Simulation summary

We ran ωB97M-V/SMD//B3LYP-D4 with no outer waters on [Cr(C3H4N2)(OH)(H2O)4]²⁺(aq) (octahedral, quartet, ligand bound by 1 ring N, protonated at ring N; ligand, in any protonation state: pyrazole) and found that its orbital energy of the HOMO is -9.971 eV, its lowest unoccupied MO energy (orbital may be spatially diffuse) is 0.230 eV, its solvation energy ΔE_solv in implicit solvent is -871.3 kJ/mol and its μ (center-of-mass origin) is 9.88 D. We ran ωB97M-V/SMD//B3LYP-D4 with no outer waters on [SbCl(OH)3]⁻ dissolved in water (singlet, see-saw structure) and found that its orbital energy of the HOMO is -9.028 eV, its lowest unoccupied MO energy (orbital may be spatially diffuse) is 0.942 eV, its solvation energy ΔE_solv in implicit solvent is -248.0 kJ/mol and its μ (center-of-mass origin) is 3.79 D.